First-principles data

formula & symmetry & system & theory & remark & result \\
\hline
Cl atom adsorbed on the N/Ti-terminated (100) surface of TiN & - & - & detailed balance with unit sticking on rev-vdW-DF2 & this method missed its lab check on binding energies & log10 of the desorption rate constant in s⁻¹ at 200 °C -27.7; log10 of the desorption rate constant in s⁻¹ at 300 °C -20.4; log10 of the desorption rate constant in s⁻¹ at 400 °C -15.3 \\
non-crystalline Ta2O5 with 4.7 surface OH groups per square nanometer & - & tricarbonyl(trimethylenemethane)ruthenium adsorbed on a full inhibitor layer of (dimethylamino)trimethylsilane (bound by SiMe3(NMe2) + H* → SiC3H9* + C2H7N; 3.9 per nm²), less one molecule per cell,, 1.27 nm² cell, gas at 10 Pa & transition-state theory on rev-vdW-DF2//r2SCAN+rVV10 & not checked against measurements; one patch of a glass that a learned potential made; the slab has a lower form; with estimated vibrations & log10(θ) at adsorption-desorption equilibrium for the intact molecule, 250 °C, reactions ignored -10.0 \\
F–H bond scission in adsorbed HF on Ir(211) with a F precoverage of 14.6 × 10^14 cm⁻² & - & 1.09 nm² cell & harmonic transition-state theory on RPBE//rev-vdW-DF2 & the layer rearranges into a higher form than its reference, and a lower one may exist; the layer has a lower arrangement that the search missed; only an estimate, as no saddle converged & log10 of the backward rate constant in site⁻¹ s⁻¹ at 300 °C and unit coverages 9.2 \\
Si-I & - & substitutional gadolinium & DD-RSH-CAM & not converged with the cell's size; a charge may not be stable; this method missed its lab check; 4f levels left out & (+1/0) CTL above the VBM 0.43 eV; (+1/0) CTL below the CBM 0.66 eV; (0/-1) CTL above the VBM 0.60 eV; (0/-1) CTL below the CBM 0.49 eV \\
O-site Cl dopant in amorphous InGaZnO (In/Ga/Zn = 1/3/2) & - & mean over sites, Fermi level at the conduction band minimum, against ½Cl2 and ½O2 & HISS & a learned potential made the glass; not checked against measurements & formation energy at charge +1 3.06 eV \\
ZnSe & F-43m & Te substituting for Se at an intrinsic stacking fault (ISF) on (111), charge 0 & PBEsol on r2SCAN geometries & not checked against measurements & E_seg at the site nearest the fault plane, negative for binding -0.007 eV \\
acac adsorbed on Al/Co-terminated CoAl(110) & - & acac: acetylacetonate & rev-vdW-DF2 & - & smallest bond length between C of the adsorbate and Co of the surface 1.99 Å; smallest bond length between O of the adsorbate and Al of the surface 1.91 Å; smallest bond length between O of the adsorbate and Co of the surface 2.04 Å; smallest bond length between C of the adsorbate and Al of the surface 2.32 Å; d_max(C-C) within the adsorbate 1.51 Å; longest intra-adsorbate C-O bond length 1.41 Å \\
CH3CH* + O* → CH3C* + OH* step on the (0001) surface of Co & - & - & harmonic transition-state theory on r2SCAN+rVV10//rev-vdW-DF2 & the same calculation in rev-vdW-DF2 missed its lab check on barriers; its magnetic state may differ from rev-vdW-DF2's & log10 k_fwd (s⁻¹ per site, unit coverages) at 200 °C 2.5; log10 k_fwd (s⁻¹ per site, unit coverages) at 300 °C 4.5; log10 k_fwd (s⁻¹ per site, unit coverages) at 400 °C 5.8; log10 of the backward rate constant in site⁻¹ s⁻¹ at 300 °C and unit coverages 0.9 \\
gaseous AsO2⁺ & - & singlet, cation of: arsenic dioxide & PBE0-D3(BJ)//ωB97X-D3(BJ) & - & E(triplet) − E(singlet) 0.37 eV \\
baddeleyite-type HfO2 & - & strontium on the hafnium site, net spin 1 μB at charge +1 and 0 μB at charge 0, in a metastable form at charge 0 & r²SCAN & the host also self-traps holes; such energies were too low in their lab check & vertical photoionization energy for hole emission from charge state +1 1.32 eV \\
gas-phase oxidative addition of HCl to Ru(CH2CHCHCH2)(CO)2 to form RuH(CH2CHCHCH2)Cl(CO)2 & - & - & CCSD(T)//ωB97X-D3(BJ) & the same calculation in ωB97M-V missed its lab check on activation energies; part of the path wasn't followed, so the barrier may be higher; its basis overbinds saddles with such heavy atoms, so the barrier is probably too low & 298 K activation enthalpy for the singlet channel measured from the separated-reactant asymptote -25.8 kJ mol⁻¹ \\
gaseous AlMe2(NEtMe) & - & name: (ethylmethylamido)dimethylaluminium & ωB97M-V//ωB97X-D3(BJ) & not checked against measurements; the ion is at best metastable & adiabatic electron affinity (EA_a) -0.31 eV; VDE of the anion 0.35 eV \\
β-Ga2O3 (C2/m) with Hf on 1.67% of the Ga sites (6.3×10²⁰ cm⁻³) & - & periodic array of neutral dopants, site beside 6 O, at the undoped r2SCAN lattice, no spin-orbit coupling & r²SCAN & not checked against measurements & Fermi level relative to the conduction band minimum in the rigid-band model of the undoped host with the same number of electrons 0.838 eV; rigid-band DOS at E_F of the host at the same n-type carrier concentration 1.4e+21 per eV per cm³ \\
bare bixbyite In2O3(111) & - & reaction Hf(NMe2)4 → Hf(NMe2)3* + NMe2* (dissociative adsorption), 1.78 nm² cell & rev-vdW-DF2//r2SCAN+rVV10 & not checked against measurements; charge probably enters the slab's conduction band, so it's sensitive to the k-mesh and method & reaction energy with the separated reactants as the zero of energy, to the product -2.85 eV; reaction energy at the most stable site found, from separated reactants to product -3.08 eV \\
t-phase HfO2 (P42/nmc) doped with 12.5% Al (cation-site basis) and 6.25% F (anion-site basis) & - & stress-free, one quasi-random Hf28Al4O60F4 cell & r2SCAN+rVV10 & not checked against measurements; the tetragonal cell is distorted, and is tetragonal only on average; the cell is held, and may deform if free & average high-frequency dielectric constant ε_∞ 4.44 \\
interstitial H in amorphous In-Ga-Zn-O with an In:Ga:Zn atomic ratio of 3:1:1 & - & mean over sites & HSE06 (relaxed in HSE06) & a learned potential made the glass; not checked against measurements & lowest single-hop oxygen-to-oxygen proton migration barrier, charge +1 0.62 eV \\
the gas-phase reaction Sn(NEt2)2 → Sn(NEt2) + NEt2 & - & - & a collision-limit estimate on CCSD(T)//PBE0-D3(BJ) & not checked against measurements & upper bound on log10(k∞/s⁻¹) at 200 °C -7.2; upper bound on log10(k∞/s⁻¹) at 300 °C -2.4; upper bound on log10(k∞/s⁻¹) at 400 °C 0.9 \\
GaN & P63mc & interstitial Mg at the threading screw (c-type) dislocation, Burgers vector [0001], line along [0001], lowest core structure found, one defect per 10.4 Å of line & r²SCAN & - & d_min(Mg–X) in bulk, X = any neighboring atom, charge state +2 2.04 Å; Löwdin atomic charge on Mg in the bulk (q = +2) 1.74 e \\
the gas-phase reaction GaMe2(OSiMe3) → GaMe2 + OSiMe3 & - & - & a collision-limit estimate on CCSD(T)//PBE0-D3(BJ) & not checked against measurements & upper bound on log10(k∞/s⁻¹) at 200 °C -34.8; upper bound on log10(k∞/s⁻¹) at 300 °C -25.4; upper bound on log10(k∞/s⁻¹) at 400 °C -18.8 \\
W_Mo defect 0.6 Å beneath the Si-terminated (110) surface of Mo3Si & - & - & r2SCAN+rVV10 on rescaled rev-vdW-DF2 geometries & the same calculation in rev-vdW-DF2 missed its lab check on pure metals & formation energy of substitutional W on the Mo site (referenced to the elemental solids) 0.42 eV; segregation energy relative to the equivalent site 4.1 Å below the surface (negative if this site is favored) 0.05 eV \\
reaction of H2O2 with SiHF-Si in aqueous solution (Si-Si bond oxidation, (100)-like edge of a Si10 cage cluster capped with H) & - & 3 further explicit waters, etchant at 1 mol/L, multistep oxidation & PBE0-D3(BJ)/SMD//B3LYP-D4 & this method missed its lab check & Gibbs free energy of the reactant complex relative to the separated reactants at 25 °C 33.0 kJ mol⁻¹; ΔG(separated reactants → intermediate adduct) at 25 °C 46.2 kJ mol⁻¹; free energy of the second transition state (formation of the Si-O bond, cleavage of the Si-Si and O-O bonds and 2 hydrogen transfers) with respect to the isolated reactants at 25 °C 78.4 kJ mol⁻¹; relative Gibbs energy of the post-reaction complex (25 °C, separated reactants as zero) -451.4 kJ mol⁻¹ \\
K adatom on free-standing O-doped 1H-MoSe2 monolayer (one upper-face Se replaced by O) & - & where it lands from above, in a periodic sheet of 81 atoms & r2SCAN+rVV10 & the spin state depends on the k-mesh & highest occupied level relative to vacuum on the atom side -3.54 eV; E_LUMO vs. vacuum level on the side with the atom -3.45 eV \\
gaseous Ni(CO)2(OH2)⁻ & - & doublet, in loosely held pieces, anion of: aquadicarbonylnickel & ωB97X-D3(BJ) & - & closest Ni-C distance 1.759 Å \\
Nb & Im-3m & bound vacancy–nitrogen pair & r2SCAN+rVV10 on rescaled r2SCAN geometries & not checked against measurements & common logarithm of the vacancy content per matrix atom that puts half of the N in N–vacancy complexes at 100 °C -5.1; common logarithm of the vacancy content per matrix atom that puts half of the N in N–vacancy complexes at 400 °C -3.2; common logarithm of the vacancy content per matrix atom that puts half of the N in N–vacancy complexes at 800 °C -2.4 \\